First-principles data

ordered InP0.4Sb0.6(1 0 0) surface (Imm2, orthorhombic), 8.9 Å film by DFT (LDA) → calculated lowest direct bandgap 0.893 eV
TiP-type hafnium phosphide(11-20) surface, 9.1 Å film by DFT-r2SCAN → electronic density of states near the Fermi level (within about 0.2 eV) 0.460 states/eV per atom
CSiSn2(11-20) surface (R3m, rhombohedral), 3.8 Å film by DFT (LDA) → surface energy γ 0.7 J/m²
VN (F-43m), (110) surface, 10.8 Å film by MACE-MPA-0 (machine-learned potential) → surface energy γ 1.2 J/m²